Calculated properties

SnMoTe4 in P-6m2, neutral Sn-on-Te antisite (next to 3 Sn), 24-atom cell; MS-PBEl (remark: doubtful); density of states within about 0.4 eV of the Fermi level 0.306 states/eV per atom
monoclinic Cu11Sb3 in Pm, #6, Cu_Sb⁰ (site 1 of 3), cell size N_atoms = 28; r²SCAN-L; density of states within about 0.4 eV of the Fermi level 0.277 states/eV per atom